Simulation summary

formula  space group  method  distance to the next valence band [eV]
layered perovskite TiLaLiO4  -  r2SCAN  0.00
SrIn2S4  Cmcm  r2SCAN  0.00
Be2Ba3O5  P2_1/c  r2SCAN  0.04
Zn4SeS3  P-43m  r2SCAN  0.00
chlorogermane  Cmc2_1  r²SCAN+rVV10  0.16
BaDy2PdO5  P4/mbm  r2SCAN  0.00
PaLi3O4  I4/mmm  r2SCAN  0.94
Si5H8Cl4  I-4  r²SCAN+rVV10  0.00
MoCa3O6  C2/m  r2SCAN  0.00
SnAg2BaS4  I222  r2SCAN  1.69
Y3Ba3NaSi6O20  Ama2  r2SCAN  0.00
CeLiBrCl4  C2/m  r²SCAN+rVV10  0.48